Simulation summary

Q: What does BEEF-vdW give for La1 Mg1 Pd1 Si2 in I-4m2?
A: The density of states within about 0.4 eV of the Fermi level is 0.280 states/eV per atom.

Q: What does PBEsol give for a neutral Sn monovacancy in Ge1 Pt1 Sn1 in F-43m (periodic cell with 24 atoms)?
A: The density of states within about 0.4 eV of the Fermi level is 0.365 states/eV per atom.

Task: estimate the HISS result for Ga substituting for W in a sheet of WSeTe (25% Ga).
Answer: density of states within about 0.4 eV of the Fermi level 0.157 states/eV per atom

Q: What does r²SCAN+D3(BJ)-ATM give for Ir1 O1 Ti3 in I4/mcm?
A: The density of states within about 0.4 eV of the Fermi level is 0.713 states/eV per atom.

Q: What does r²SCAN give for a Zr-for-Ca substitution in Ca1 Ge2 Mn1 Ru1 in I-4m2 (substituted fraction x = 1/5)?
A: The density of states within about 0.4 eV of the Fermi level is 0.442 states/eV per atom, the spin polarisation near the Fermi level is -6.97 %, the net spin moment of the cell is 15.07 μB and the largest spin moment on one atom is 3.526 μB.

Task: estimate the LDA result for CaIr2Sn2 in P4/nmm.
Answer: density of states within about 0.4 eV of the Fermi level 0.481 states/eV per atom

Task: estimate the HSE06 result for Al4 Gd1 Ge2 Pt1 in C2/m.
Answer: density of states within about 0.4 eV of the Fermi level 0.166 states/eV per atom, spin polarisation near the Fermi level 9.71 % and largest spin moment on one atom 7.102 μB

Task: estimate the optB88-vdW result for Zr substituting for Sr in Ba4SrCa3 in P4/mmm (1 in 4).
Answer: density of states within about 0.4 eV of the Fermi level 1.487 states/eV per atom

Task: estimate the PBEsol result for a neutral Zn-on-Al antisite in Y2ZnAl in Amm2 (24-atom cell).
Answer: density of states within about 0.4 eV of the Fermi level 1.027 states/eV per atom

Task: estimate the vdW-DF-cx result for neutral N at an interstitial site in Pd3 Pt1 Si4 Sr2 in C222 (periodic cell with 30 atoms).
Answer: density of states within about 0.4 eV of the Fermi level 0.415 states/eV per atom

Task: estimate the AM05 result for a Ti-for-vanadium substitution in C15 TaV2 (substituted fraction x = 1/16).
Answer: density of states within about 0.4 eV of the Fermi level 1.386 states/eV per atom

Q: What does PBEsol give for a Hf-for-Nb substitution in beta-W-type Nb3In (substituted fraction x = 1/24)?
A: The density of states within about 0.4 eV of the Fermi level is 1.253 states/eV per atom.